Simulation summary

ThMnNi4 in P-62m, No. 189 was studied in r²SCAN, where its magnetization M equals 0.80 μB/atom. Within GGA-PBE, Ce2ScCo6 in P-3m1, No. 164 is found to have a magnetization M of 0.27 μB/atom. Within r2SCAN+rVV10, LiSrAlF6 (LiSAF) is found to have a magnetization M of 0.00 μB/atom. AlHF2 in Ima2 was studied in r²SCAN, where its magnetization M equals 0.00 μB/atom. Within r²SCAN, Sr2MgSi2O7 in P-1, No. 2 is found to have a magnetization M of 0.00 μB/atom. Ag2MgO2 in P41212, No. 92 was studied in HSE, where its magnetization M equals 0.00 μB/atom. Ni2(BO3)(NO3) in R32, No. 155 was studied in r2SCAN+U, where its magnetization M equals 0.00 μB/atom. Fe3Se4Br in Pmn21, No. 31 was studied in r2SCAN+rVV10, where its magnetization M equals 0.00 μB/atom. Within r²SCAN, La2MnCrO6 in P-1, No. 2 is found to have a magnetization M of 0.00 μB/atom. Within r²SCAN, Ba2MgH6 in P-3m1, No. 164 is found to have a magnetization M of 0.00 μB/atom. Within r²SCAN, MgCu2Be3 in P6/mmm, No. 191 is found to have a magnetization M of 0.00 μB/atom. Within r²SCAN, Ti3VAlSiC2 in P3m1 is found to have a magnetization M of 0.00 μB/atom.